compound & space group & functional & remark & ΔE_mix vs. I4/mmm Cs₂PdCuCl₆ and I4/mmm Rb₂PdCuCl₆ [meV per atom] \\
\hline
CsRbPdCuCl₆ & I-4m2 & DFT (LDA) & doubtful: it includes the strain energy of another functional's geometry & 4.128 \\